Computed values

Compound & System & Theory & Remark & Share of the assigned vibration in the band [%] \\
\hline
(101) surface of α-cristobalite SiO$_2$ with 4.9 Q³ silanols/nm² & band of the bend of OH bonded to Si (mixed with the Si-O stretch of OH bonded to Si; motion of the slab's own bonds; 5 modes per cell) at the reacting site after the step O-SiMe3* + Si2Cl6 → O-Si(SiCl3)Cl2* + SiMe3Cl (earlier: SiMe3(NMe2) binds at O-H and loses NMe2 as HNMe2; SiCl3 = trichlorosilyl), 1.6 nm² surface cell & r2SCAN+rVV10 & the product may have lower forms & 62 \\